Formula; Functional; Result
F hopping along Si³⁺-O-Si³⁺ at a Si(110)/SiO2 interface, model D (across 13: Si-O-Si 137°) with charge +1; DFT-HSE06; "form. energy (ref. atom in c-Si and same-charge host) -2.49 eV; ΔE of the hop 0.280 eV; migration barrier 3.47 eV"
interfacial B hopping along Si(0)-Si(+1)-O in Si(110)/SiO₂ (model E, entry #47, total charge +1, r(Si-Si) = 2.34 Å, θ(Si-O-Si) = 145°); HSE06 (VASP, on relaxed structures, arrangements: 3); form. energy (ref. atom in c-Si and same-charge host) 1.98 eV
H hopping along Si⁰-Si²⁺-O at a thick Si(001)/SiO2 interface, model H (entry 20: Si-Si 2.41 Å, Si-O-Si 140°) with charge +1; DFT-HSE06; form. energy (ref. atom in c-Si and same-charge host) -1.55 eV